Computed values

According to r2SCAN+rVV10 with HSE06 band edges, the C15 ScNi2(100)/cubic CaO(100) interface (remark: this method failed a lab check: a barrier's change between two metals on one substrate) has a φBn of 1.12 eV and a φBp of 4.20 eV.

At the r2SCAN+rVV10 level, a Mo(110) coating on VN(110) shows a separation work of 4.44 J/m^2, an effective work of adhesion min(W_sep, 2γ_metal) of 4.44 J/m^2, a contact angle of 71.6 degrees and an interface spacing of 1.64 angstrom.

According to r2SCAN+rVV10 with HSE06 band edges, monoclinic HfS3(001) with a tetragonal CaMoO4(001) overlayer has a valence-band edge of CaMoO4 above that of HfS3 of -1.72 eV and a conduction-band edge of CaMoO4 above that of HfS3 of 1.16 eV.

According to r²SCAN, the (012) surface of NbV2W7 (space group P2/m) has a γ_surf of 3.5 J/m^2.

According to r2SCAN+rVV10, bcc Li(111) on a hexagonal Co(0001) substrate has an ideal work of separation (W_sep) of 2.09 J/m^2, a shortest nearest-neighbour distance across the interface of 2.54 angstrom and a Φ(Li) − Φ(Co) of -2.17 eV.

At the r2SCAN+rVV10 with HSE06 band edges level, rhombohedral LaAlO3(10-14) with a cubic SrO(100) overlayer, coincidence cell 2 shows a valence-band edge of SrO above that of LaAlO3 of 1.25 eV and a conduction-band edge of SrO above that of LaAlO3 of 0.778 eV.

At the r2SCAN+rVV10 with HSE06 band edges level, orthorhombic SrV2O6(100) with a cubic SrF2(111) overlayer, coincidence cell 2 shows a valence-band edge of SrF2 above that of SrV2O6 of 1.03 eV and a conduction-band edge of SrF2 above that of SrV2O6 of 5.90 eV.

According to HSE06 with r2SCAN's spin-orbit shift, MoTe2 on TiNBr (remark: unreliable, as it has next to no gap) has a calculated Eg(TiNBr) of 1.60 eV and a calculated Eg(MoTe2) of 1.37 eV.

According to r2SCAN+rVV10, rhombohedral GeSb2Te4(0001) on a cubic SrO(100) substrate has an ideal work of separation (W_sep) of 0.343 J/m^2, a shortest nearest-neighbour distance across the interface of 3.50 angstrom and an interfacial dipole energy of 0.654 eV.

At the r2SCAN+rVV10 with HSE06 band edges level, monoclinic AlNbO4(20-1) with a tetragonal Cs2HgO2(110) overlayer shows a valence-band edge of Cs2HgO2 above that of AlNbO4 of 1.06 eV and a conduction-band edge of Cs2HgO2 above that of AlNbO4 of -0.648 eV.

At the r2SCAN+rVV10 level, hexagonal GaS(0001) on a rhombohedral Te4O9(0001) substrate shows an ideal work of separation (W_sep) of 0.268 J/m^2, a shortest nearest-neighbour distance across the interface of 3.29 angstrom and an interfacial dipole energy of -0.00473 eV.

According to r²SCAN, rhombohedral TiVC2 (titanium vanadium carbide) (space group R-3m) has a mass density of 5.39 g/cm^3, a cohesion energy of 6.91 eV per atom and a DOS at the Fermi level of 0.40 per eV per atom.